First-principles data

[Hf(C6H5O3)(OH)5]²⁻ in aqueous solution, octahedral, singlet, ligand bound by 1 phenolic O; ligand, in any protonation state: maltolate / B3LYP-D4/C-PCM with no outer waters / d(Hf–O_phenolic) 2.167 Å / minimum hafnium–oxygen bond length to an OH ligand 2.082 Å / longest Hf–O(hydroxo) distance 2.124 Å